Calculated properties

Crystal  Symmetry  System  Method  Remark  Result
Zn4S3Te  Amm2  neutral Te-on-S antisite defect (site 2 of 2), 32-atom cell  DFT-HSE06  -  calculated max. energy gap near EF 1.801 eV; calculated gap between the highest occupied and lowest unoccupied levels 1.801 eV
Co2Pt2Ni5  C2/m  (100) surface, 10.2 Å film  DFT-HSE06  doubtful: it includes the strain energy of another functional's geometry  surface energy σ 1.81 J/m^2
BeHgZnS3  Imm2  (100) surface, 7.4 Å film  DFT-HSE06  -  surface energy σ 0.34 J/m^2
TaCo4Cu  F-43m  neutral Cu-on-Co antisite defect, 24-atom cell  DFT-r2SCAN  -  N(E) within ~0.4 eV of EF 0.871 states/eV per atom; degree of spin polarisation around EF -47.07 %; net spin magnetisation per cell 20.56 Bohr magnetons; maximum local spin moment 1.671 Bohr magnetons
β′-molybdenum(VI) oxide  -  substitutional Rh on the Mo site (site 2 of 2), 1 in 8  DFT-HSE06  doubtful: the cell isn't fully relaxed  substitution energy E_sub 7.87 eV
Ti2MnSe6  C2/m  -  DFT-HSE06  -  calculated energy gap 0.00 eV
MnFe2CoNi2  P4/mmm  -  MEAM (force field)  without LO-TO splitting  highest phonon wavenumber at q = 0 (without LO–TO splitting) 270 cm-1
Zr2Ti2NbN5  R3m  neutral Nb-on-Zr antisite defect (site 2 of 2), 40-atom cell  DFT-HSE06  doubtful: the cells may differ in a second way, such as a distortion that only some of them made, so their differences needn't come from the stated change  N(E) within ~0.4 eV of EF 0.305 states/eV per atom
MgRuFeP2  I-4m2  neutral Ru-site vacancy, 25-atom cell  DFT (LDA)  -  N(E) within ~0.4 eV of EF 0.589 states/eV per atom
MgLaPd2Ge2  -  (10-10) film, about 8 Å thick (on the ordered crystal's own axes), with Pt for the outermost Pd  DFT-r2SCAN  doubtful  E_vac − EF 3.65 eV
NiCu4Al2  R3m  (11-20) surface, 6.6 Å film  MACE-MPA-0 (machine-learned potential)  -  surface energy σ 1.34 J/m^2
FeCoB2  Pmc21  -  OFR2  doubtful: it includes the strain energy of another functional's geometry  mixing enthalpy with respect to Pnma FeB and Pnma CoB 13.36 meV per atom
Ti2Nb5Mo  I4/mmm  Ta substituting for Nb (14-fold site), 1 in 20  DFT-r2SCAN  -  N(E) within ~0.4 eV of EF 1.386 states/eV per atom
Ba3MnN3  P63/m  (0001) surface, 13.6 Å film  optPBE-vdW  -  N(E) within ~0.2 eV of EF 0.507 states/eV per atom; degree of spin polarisation around EF 69.47 %; maximum local spin moment 1.020 Bohr magnetons
HfZrO  P3m1  (11-20) surface, 4.8 Å film  DFT-PBEsol  -  E_vac − EF 3.22 eV
Mn2Ni2Co  Cm  -  DFT-r2SCAN  -  N(E) within ~0.4 eV of EF 1.187 states/eV per atom; degree of spin polarisation around EF -32.52 %; maximum local spin moment 1.994 Bohr magnetons
Ca2Pd6Ga  C2/m  -  HISS  -  N(E) within ~0.4 eV of EF 0.235 states/eV per atom
NiAs-type SnCu  P63/mmc  In substituting for Sn, 12.5% In  DFT-r2SCAN  -  lattice parameter along the a axis 4.126 Å; c lattice constant 5.022 Å; average distance from the impurity site to the 6 nearest atoms 2.717 Å; volume change per atom -0.548 %
Ti7Mn2  C2/m  -  DFT (LDA)  -  N(E) within ~0.2 eV of EF 1.082 states/eV per atom
GaAl4P2Sb2As  C2  -  DFT-PBEsol  -  heat of formation -0.28 eV per atom
MgSnPAs  I212121  substitutional Ge on the As site, 1 in 8  DFT-PBEsol  doubtful  net spin magnetisation per cell 0.110 Bohr magnetons; maximum local spin moment 0.034 Bohr magnetons
HfTiNbSn  P4mm  -  PET-OMat-S (machine-learned potential)  -  heat of formation -0.26 eV per atom
Y3CuSiS7  P63  substitutional Te on the S site (site 1 of 3), 1 in 28  DFT (LDA)  doubtful: it includes the strain energy of another functional's geometry  substitution energy E_sub 2.00 eV
Sc3O  P6322  -  SevenNet-0 (machine-learned potential)  -  lowest zone-center optical phonon frequency (negative if imaginary) -235.6 cm-1
La4Ag3Sn  I4/mmm  Al substituting for Sn, 1 in 4  DFT-r2SCAN  -  lattice parameter along the a axis 5.434 Å; c lattice constant 15.47 Å; average distance from the impurity site to the 8 nearest atoms 3.300 Å; volume change per atom -0.660 %
ceria (cerium dioxide)  Fm-3m  neutral O-site vacancy, 48-atom cell  DFT-PBEsol  -  net spin magnetisation per cell 2 Bohr magnetons; maximum local spin moment 0.123 Bohr magnetons
Na6CdGe2  C2/m  substitutional In on the Cd site, 1 in 4  DFT (LDA)  doubtful: it includes the strain energy of another functional's geometry  substitution energy E_sub 0.19 eV
Se  C2221  -  rev-vdW-DF2  -  electron effective mass 0.92 mₑ
NaLi2AsO4  Pmn21  Cl substituting for O (site 2 of 3), 1 in 16  DFT-PBEsol  -  substitution energy E_sub 2.84 eV
Ru3CoNiAl5  P4mm  -  DFT-r2SCAN  -  N(E) within ~0.2 eV of EF 0.510 states/eV per atom
TaMo3S6Se2  P-6m2  -  DFT-r2SCAN  -  N(E) within ~0.4 eV of EF 0.187 states/eV per atom
Ga3Al2N2P3  I-4m2  (100) surface, 7.2 Å film  HSE12s  -  IP 5.28 eV